Task: estimate the HSE06 result for tetragonal Rh3Si (I4/mcm, no. 140).
Answer: calculated band gap 0.00 eV